First-principles data

cubic gold (Au) [Fm-3m], freestanding 5 nm thick membrane with (111) surface orientation, made, 21 atomic layers, 300 K, current along [10-1], by projection on atomic spheres by r²SCAN => G_layer/G_total (ballistic, layer 13 from the top) 4.7 %, G_layer/G_total (ballistic, layer 14 from the top) 4.8 %, G_layer/G_total (ballistic, layer 15 from the top) 4.7 %, G_layer/G_total (ballistic, layer 16 from the top) 4.7 %, G_layer/G_total (ballistic, layer 17 from the top) 4.7 %, G_layer/G_total (ballistic, layer 18 from the top) 4.7 %
orthorhombic titanium disilicide (TiSi2) [Fddd], freestanding 3.1 nm thick membrane with (111) surface orientation, made, with a the shortest axis and c the longest, 50 atomic layers, both faces Si-terminated and cut 0.28 Å above the next Si layer, 300 K, current along [1-10], by projection on atomic spheres by r²SCAN (remark: partly reconstructed from the ideal cut) => relative contribution of atomic layer 1 from the top (silicon) to the ballistic conductance 1.2 %, relative contribution of atomic layer 2 from the top (silicon) to the ballistic conductance 1.5 %, relative contribution of atomic layer 3 from the top (silicon) to the ballistic conductance 1.1 %, relative contribution of atomic layer 4 from the top (titanium) to the ballistic conductance 6.5 %, relative contribution of atomic layer 5 from the top (titanium) to the ballistic conductance 6.1 %, relative contribution of atomic layer 6 from the top (silicon) to the ballistic conductance 0.6 %